DFT results

Formula & Space group & Case & Functional & Remark & Result & experiment \\
\hline
TiCoNi2Al2 & Cmmm & (0 1 0) face, 18.6 Å thick layer & r²SCAN & - & WF 4.90 eV & - \\
ordered Hf0.5Zr1.5VN3 & P-1 & - & rev-vdW-DF2 & - & D(E) averaged from about 0.4 eV below to about 0.4 eV above EF 0.478 states/eV per atom & - \\
Ga2TeS & P63mc & - & rVV10 & - & harmonic average of the effective mass of holes over crystal directions 0.371 m_0; isotropic shear modulus μ (Hill approximation) 15.34 GPa; E_VRH 39.31 GPa; C11 76.26 GPa; C12 21.54 GPa & - \\
Rb4SbAsSn2H2 & Pm & - & r²SCAN+D3(BJ) & doubtful: it includes the strain energy of another functional's geometry & ΔHf -0.42 eV atom⁻¹ & - \\
RbEuS2O8 & C2/c & neutral O vacancy (site 2 of 4), 48-atom cell & r²SCAN & - & net spin magnetization integrated over the cell 26 Bohr magnetons; maximum site-projected spin moment 6.243 Bohr magnetons & - \\
LiBaP & P6_3/mmc & (11-20) face, 11.2 Å thick layer & r²SCAN & - & ionization potential 3.07 eV & - \\
Ti2VCN2 & I4/mmm & - & SevenNet-0 (machine-learned potential) & - & volume per atom 9.4 Å³/atom & - \\
ordered In0.5Ga0.5MnO3 & R3 & Cl_O center (3-fold site), on 1 of 24 sublattice sites & r²SCAN & - & a-axis length 5.183 angstrom; lattice constant c 14.19 angstrom; mean dopant-site bond length (CN = 3) 2.332 angstrom; relative change in mean atomic volume 3.794 % & - \\
Fe4CoNi15 & P4/mmm & - & r²SCAN & - & a-axis length 3.504 angstrom; lattice constant c 17.58 angstrom & - \\
KCO2H & Cmcm & - & r²SCAN & - & volume per atom 13.7 Å³/atom & - \\
Y2Pd2In & P4/mbm & Cd substituting for Pd, 1 in 12 & r²SCAN & - & substitution energy E_sub 1.34 eV & - \\
CoNi5Cu4 & P4/mmm & (1 1 0) face, 5.2 Å thick layer & HSE & doubtful: the cells may be in different spin or electronic states, so their differences needn't come from the stated change & WF 4.30 eV & - \\
GeS2 & P42/nmc & - & RS-DDH & - & theoretical width of the largest electronic gap close to EF 2.483 eV; theoretical energy of the lowest unoccupied state relative to the highest occupied state 2.483 eV & GeS2 (amorphous): optical gap = 3.15 eV \\
CaMg2PBi & P3m1 & neutral V_Bi center, 45 atoms per supercell, pure elements as reference & GGA-PBEsol & - & E_form 2.06 eV & - \\
Ti9Sc2Al25 & Immm & middle dopant–dopant configuration & GGA-PBEsol & - & D(E) averaged from about 0.4 eV below to about 0.4 eV above EF 0.569 states/eV per atom; pair interaction energy E_int (negative values indicate attraction) -0.311 eV & - \\
ordered HfVSi0.25Ge0.75 & Amm2 & - & GGA-PBEsol & doubtful: it relaxed to a cell whose proportions differ from the given one's by over 8% & D(E) averaged from about 0.4 eV below to about 0.4 eV above EF 0.572 states/eV per atom; energy relative to the composition-weighted average of HfVGe and HfVSi in their I4/mmm forms -0.781 meV/atom & - \\